First-principles data

According to AM05, Cd4ZnSeTe4 (R3m, rhombohedral) has a hole conductivity effective mass (directional harmonic mean) of 0.157 m0.
At the r2SCAN+D3(BJ) level, ZrSn2S6 (P-31m, trigonal) (P-31m order with 33% unlike pairs) shows a hole conductivity effective mass (directional harmonic mean) of 0.869 m0 and a configurational energy relative to the ordered P-31m structure containing 67% unlike pairs of -43.67 meV per atom.
At the GGA-PBEsol level, AlAu3O6 (P-1, triclinic) (remark: doubtful: it relaxed to a cell whose proportions differ from the given one's by over 8%) shows a hole conductivity effective mass (directional harmonic mean) of 2.321 m0, a Hill shear modulus of 48.19 GPa, an E_Hill of 129.7 GPa, a ν (Hill average) of 0.346 and a vL (polycrystal) of 4.575 km/s.
At the AM05 level, Cs4BiPO5 (Cm, monoclinic) (remark: doubtful) shows a hole conductivity effective mass (directional harmonic mean) of 3.315 m0.
At the GGA-PBEsol level, Sr3Bi2 (R-3c) shows a hole conductivity effective mass (directional harmonic mean) of 0.220 m0.
At the r²SCAN level, Cd2Hg3S4Se (Imm2, orthorhombic) shows a hole conductivity effective mass (directional harmonic mean) of 0.123 m0.
At the HLE17 level, SrIn2SnO6 (R-3, rhombohedral) (remark: doubtful) shows a hole conductivity effective mass (directional harmonic mean) of 2.819 m0.
At the TASK level, NaSnCl3 (sodium tin trichloride) (Cm, monoclinic) (remark: doubtful) shows a hole conductivity effective mass (directional harmonic mean) of 1.306 m0.
At the r2SCAN+D3(BJ) level, cinnabar (mercury sulfide) (P3_221, trigonal) shows a hole conductivity effective mass (directional harmonic mean) of 1.189 m0.
According to GGA-PBEsol, CsAgSe (Cmcm, orthorhombic) (remark: doubtful) has a hole conductivity effective mass (directional harmonic mean) of 0.469 m0.
At the GGA-PBEsol level, GeSe2 (germanium diselenide) (I-42d, tetragonal) (+1.6% biaxial strain in the (001) plane) shows a hole conductivity effective mass (directional harmonic mean) of 0.401 m0, an E(ε) − E(0) of 0.130 meV per atom and a ⟨σ∥⟩ (tension positive) of 0.160 GPa.
At the non-SCC DFTB+LJ (tight binding) level, C16H30Si2 (P-1, triclinic) (at 2 GPa) (remark: doubtful) shows a hole conductivity effective mass (directional harmonic mean) of 6.555 m0.